At the r2SCAN+rVV10 level, C2H3F2NO in P21/c shows an elastic constant (C11) of 66.7 GPa, an elastic constant (C12) of 9.2 GPa, an elastic constant (C13) of 9.7 GPa, an elastic constant (C22) of 24.6 GPa, an elastic constant (C23) of 12.9 GPa and an elastic constant (C33) of 28.1 GPa.
According to r2SCAN, TaMo6 in R-3 has an elastic constant (C11) of 418 GPa, an elastic constant (C12) of 178 GPa, an elastic constant (C13) of 197 GPa, an elastic constant (C33) of 388 GPa, an elastic constant (C44) of 139 GPa and an elastic constant (C14) of -15.1 GPa.
At the r2SCAN level, La3Co4Ga2 in C2/m shows an elastic constant (C46) of 6.2 GPa.
At the r2SCAN level, LaYCrN4 in P21/m shows an elastic constant (C44) of 41.7 GPa, an elastic constant (C55) of 67.9 GPa, an elastic constant (C66) of 11.4 GPa, an elastic constant (C15) of -35.6 GPa, an elastic constant (C25) of -6.4 GPa and an elastic constant (C35) of -14.1 GPa.
At the r2SCAN+rVV10 level, V2P4S13 in P-1 shows an elastic constant (C44) of 13.1 GPa, an elastic constant (C55) of 15.4 GPa, an elastic constant (C66) of 13.9 GPa, an elastic constant (C14) of -0.6 GPa, an elastic constant (C15) of 10.4 GPa and an elastic constant (C16) of -1.4 GPa.
At the r2SCAN level, Sc2RhPt in P4/mmm shows an elastic constant (C11) of 191 GPa, an elastic constant (C12) of 127 GPa, an elastic constant (C13) of 134 GPa, an elastic constant (C33) of 185 GPa, an elastic constant (C44) of 56.4 GPa and an elastic constant (C66) of 56.0 GPa.
At the r2SCAN level, Y2Co2GeSiC in Cm shows an elastic constant (C44) of 108 GPa, an elastic constant (C55) of 64.0 GPa, an elastic constant (C66) of 74.2 GPa, an elastic constant (C15) of 5.3 GPa, an elastic constant (C25) of 7.1 GPa and an elastic constant (C35) of -24.6 GPa.
At the r2SCAN level, Sc2Pd3Cu2 in C2/m shows an elastic constant (C46) of -5.9 GPa.
According to r2SCAN, Mg2(SO3)(SO4) in P-1 has an elastic constant (C45) of -14.7 GPa, an elastic constant (C46) of -0.3 GPa and an elastic constant (C56) of -3.5 GPa.
According to r2SCAN, TaNiP2 in Pnma has an elastic constant (C44) of 126 GPa, an elastic constant (C55) of 89.7 GPa and an elastic constant (C66) of 147 GPa.
According to r2SCAN+rVV10, La2AsN in P2/c has an elastic constant (C46) of 1.6 GPa.
According to r2SCAN+U, FeAuO3 in C2/m has an elastic constant (C44) of 24.7 GPa, an elastic constant (C55) of 36.5 GPa, an elastic constant (C66) of 58.0 GPa, an elastic constant (C15) of 51.3 GPa, an elastic constant (C25) of 33.0 GPa and an elastic constant (C35) of -25.1 GPa.
At the r2SCAN level, BeZnGe2As4 in I-4 shows an elastic constant (C16) of -0.3 GPa.
At the r2SCAN level, Ca2AgSn2 in C2/m shows an elastic constant (C44) of 30.0 GPa, an elastic constant (C55) of 35.0 GPa, an elastic constant (C66) of 28.2 GPa, an elastic constant (C15) of 5.7 GPa, an elastic constant (C25) of 5.2 GPa and an elastic constant (C35) of 2.6 GPa.
At the r2SCAN level, MoCuAl2 in P4/mmm shows an elastic constant (C11) of 263 GPa, an elastic constant (C12) of 97.6 GPa, an elastic constant (C13) of 117 GPa, an elastic constant (C33) of 258 GPa, an elastic constant (C44) of 112 GPa and an elastic constant (C66) of 112 GPa.
According to r2SCAN+U, Ni3Mn2Nb(PO4)6 in P1 has an elastic constant (C44) of 45.2 GPa, an elastic constant (C55) of 44.2 GPa, an elastic constant (C66) of 45.3 GPa, an elastic constant (C14) of 12.2 GPa, an elastic constant (C15) of -1.0 GPa and an elastic constant (C16) of 11.6 GPa.
At the r2SCAN+rVV10 level, GaZr2Te4 in C2/m shows an elastic constant (C11) of 35.4 GPa, an elastic constant (C12) of 16.2 GPa, an elastic constant (C13) of 15.8 GPa, an elastic constant (C22) of 73.8 GPa, an elastic constant (C23) of 18.7 GPa and an elastic constant (C33) of 65.4 GPa.
According to r2SCAN, BiNiSe in P213 has an elastic constant (C11) of 160 GPa, an elastic constant (C12) of 55.1 GPa and an elastic constant (C44) of 42.3 GPa.
At the r2SCAN level, Sc2Hf2C3 in C2/m shows an elastic constant (C44) of 112 GPa, an elastic constant (C55) of 101 GPa, an elastic constant (C66) of 128 GPa, an elastic constant (C15) of -1.9 GPa, an elastic constant (C25) of -3.0 GPa and an elastic constant (C35) of -7.0 GPa.
According to r2SCAN, TiMoZn4 in F-43m has an elastic constant (C11) of 278 GPa, an elastic constant (C12) of 89.6 GPa and an elastic constant (C44) of 86.9 GPa.
According to r2SCAN+rVV10, K2MoS4 (dipotassium tetrathiomolybdate) in Pnma has an elastic constant (C11) of 40.2 GPa, an elastic constant (C12) of 10.5 GPa, an elastic constant (C13) of 12.9 GPa, an elastic constant (C22) of 41.5 GPa, an elastic constant (C23) of 8.4 GPa and an elastic constant (C33) of 37.9 GPa.
At the r2SCAN level, La2AgP2O in C2/m shows an elastic constant (C44) of 43.5 GPa, an elastic constant (C55) of 21.3 GPa, an elastic constant (C66) of 35.5 GPa, an elastic constant (C15) of -12.2 GPa, an elastic constant (C25) of 5.7 GPa and an elastic constant (C35) of 2.2 GPa.
According to r2SCAN+rVV10, C6H2O2F4 in P21/c has an elastic constant (C44) of 10.8 GPa, an elastic constant (C55) of 16.1 GPa, an elastic constant (C66) of 8.1 GPa, an elastic constant (C15) of 18.2 GPa, an elastic constant (C25) of 1.8 GPa and an elastic constant (C35) of 10.7 GPa.
According to r2SCAN, Ti4CAs2P in P-3m1 has an elastic constant (C11) of 255 GPa, an elastic constant (C12) of 90.1 GPa, an elastic constant (C13) of 112 GPa, an elastic constant (C33) of 281 GPa, an elastic constant (C44) of 147 GPa and an elastic constant (C14) of 18.1 GPa.